First-principles data

HSE06 predicts that a (001)-oriented surface of zinc orthotitanate (space group #74) (terminated by Zn over 2 O, from the bulk band edges) has an electron affinity χ of 3.63 eV.
HSE06 predicts that the (100) surface of FeIn3Ti2O10 (space group P21) (ending in O over O and 2 O, from the bulk band edges) has an electron affinity χ of 3.79 eV.
r2SCAN+rVV10 predicts that a (1-10)-oriented surface of kermesite (antimony oxysulfide) (terminated by S over a half layer of Sb, SbO and S, from the bulk band edges) has an electron affinity χ of 4.41 eV.
r²SCAN gives a (001)-oriented surface of chalcopyrite cadmium silicon arsenide (space group #122) (terminated by a half layer of As over CdSi, from the bulk band edges) an electron affinity χ of 4.25 eV. Measurements on CdSiAs2 (chalcopyrite, I-42d) find an electron affinity of 3.85 eV.
HSE06 gives the (100) surface of Ba4In6O13 (space group Iba2) (ending in half a plane of O over O, from the bulk band edges) an electron affinity χ of 4.30 eV.
HSE06 predicts that the (0001) surface of Mn4B2S6O25 (space group P-3) (ending in Mn over 3 O, from the bulk band edges) has an electron affinity χ of 0.22 eV.
r²SCAN gives a (011)-oriented surface of IrGaS (space group #31) (terminated by a half layer of Ga over S, from the bulk band edges) an electron affinity χ of 4.10 eV.
r²SCAN gives a (100)-oriented surface of V2ZnSrO7 (space group #14) (terminated by O over O and SrZnVO2, from the bulk band edges) an electron affinity χ of 4.47 eV.
r2SCAN+U gives the (110) surface of BaNiO2 (space group Cmcm) (ending in Ba over O, from the bulk band edges) an electron affinity χ of 0.57 eV.
HSE06 predicts that the (110) surface of HgCd2SeS2 (space group Cmc21) (ending in HgCdSeS over Cd2S2, from the bulk band edges) has an electron affinity χ of 4.90 eV.
HSE06 gives a (110)-oriented surface of AlCuTeSe (space group #24) (terminated by CuAlSe2 over CuAlTe2, from the bulk band edges) an electron affinity χ of 3.86 eV.
HSE06 gives a (112)-oriented surface of CaFe2P4O14 (space group #2) (terminated by O over O and O, from the bulk band edges) an electron affinity χ of 6.22 eV.